| compound | space group | case | theory | remark | formation energy [eV/atom] |
|---|---|---|---|---|---|
| Ga4GeSb2Se | I-42m | - | PBEsol | - | -0.17 |
| NiRu4 | Immm | - | LDA | doubtful: it includes the strain energy of another functional's geometry | 0.13 |
| Ir4Co5Ni | P-6m2 | - | MS-B86bl | doubtful: it includes the strain energy of another functional's geometry | 0.07 |
| F2Mn2OSe2Sr2 | I4/mmm | FM spin arrangement | BEEF-vdW | doubtful: it includes the strain energy of another functional's geometry | -2.20 |
| Te4TiZn2 | I-42m | - | PET-OMAD-S (machine-learned potential) | - | -0.33 |
| BrN3Pb | P2_1/m | - | PET-OMAD-S (machine-learned potential) | - | -0.09 |
| PbSe2Zn | I-42d | - | optPBE-vdW | - | -0.51 |
| Ag2Li7 | P-31m | - | r2SCAN | - | -0.07 |